Compound, Space group, System, Theory, Result
Cu1 P3 Si2, "P3m1, #156", "V_P^0 (next to 1 Cu and 3 Si), pure-element reservoirs, 24-atom supercell", PET-MAD-S 1.6 (machine-learned potential), defect formation energy 1.19 eV
Hf2 S1 Se2 Te1, "P3m1, #156", "Te_i^0, pure-element reservoirs, 24-atom supercell", PBE+D3(BJ), defect formation energy 2.84 eV
Hf2 Se6 Zr1, "P-3m1, #164", -, PBE+D3(BJ), cell length a 3.723 Å; c-axis length 18.19 Å
zincblende indium nitride, -, "Sn_In, 1 in every 16 substituted", MACE-MPA-0 (machine-learned potential), substitutional energy 0.26 eV